ordered Mg₀.₅Zn₀.₅S [#1] (P1 order) was studied in HSEsol, where its calculated band gap equals 3.60 eV. GaAl4AsSb4 [Imm2] was studied in HSE06 hybrid DFT, where its calculated band gap equals 1.32 eV. Within r2SCANh, C4H20Cl6Ir2O6 [P-1] (-1.6% biaxial strain in the (001) plane) is found to have a calculated band gap of 3.39 eV. Within r2SCAN meta-GGA, KWOsO6 [P312] is found to have a calculated band gap of 0.69 eV. Ba3Ag3AuIn2 [Cm] was studied in HSE06 hybrid DFT, where its calculated band gap equals 0.00 eV. Bi₂AuAgSr₂ [#115] was studied in HSE06 hybrid DFT, where its calculated band gap equals 0.00 eV. Within evGW@r2SCAN, cesium silicofluoride (Cs₂SiF₆) [#225] is found to have a calculated band gap of 12.36 eV. Within HSE06+D3(BJ), Sn3S2Se2Te2 [P3m1] (P3m1 order with 0% unlike pairs) is found to have a calculated band gap of 0.00 eV. HfY₃N₄ [#65] was studied in HSE06 hybrid DFT, where its calculated band gap equals 0.00 eV. InAl2P2As [Imm2] was studied in r2SCAN meta-GGA, where its calculated band gap equals 1.69 eV. Within B1WC, SbGaBr6 [R-3] is found to have a calculated band gap of 2.22 eV. Within DFT-LDA, HgMnTe2 [P3m1] (on the lattice of HgZnTe2) is found to have a calculated band gap of 0.00 eV.